Calculations on a surface Ti atom (bonded to 5 N, and to N of the adsorbate; 0.1 Å below the adsorbate-free surface's top heavy atom; one of 2 alike) beside reacted NF3 (split into N (on N and Ti) and 3 × F (on Ti)) on bare TiN(100) (coverage 0.86 per nm²) with r2SCAN+rVV10 (remark: other products may be lower) yield a Ti-N bond length (min) of 2.07 Å, a maximum Ti–N bond length of 2.19 Å and a substrate–adsorbate bond distance d(Ti–N) of 1.99 Å.